{"compound": "TaMoN", "space_group": "P4/nmm, #129", "method": "LDA", "density of states within about 0.4 eV of the Fermi level [states/eV per atom]": 0.289}
{"compound": "Bi2VSbO8", "space_group": "P2/c", "system": "2 + 2 superlattice", "method": "r2SCAN", "volume [Å³/atom]": 13}
{"compound": "LaYZn2As2O2", "space_group": "P4mm", "system": "1 + 1 superlattice", "method": "r2SCAN+rVV10", "formation energy [eV/atom]": -2.1}
{"compound": "MgCdAt4", "space_group": "P2221, #17", "system": "2/2 superlattice", "method": "PET-MAD-S 1.6 (machine-learned potential)", "remark": "doubtful: it relaxed to a cell whose proportions differ from the given one's by over 8%", "shear modulus (Hill average) [GPa]": 4.38, "Young's modulus (Hill average) [GPa]": 11.41, "Poisson's ratio (Hill average)": 0.303, "longitudinal speed of sound in a polycrystal [km/s]": 1.591, "transverse speed of sound in a polycrystal [km/s]": 0.846, "elastic Debye temperature [K]": 79.59}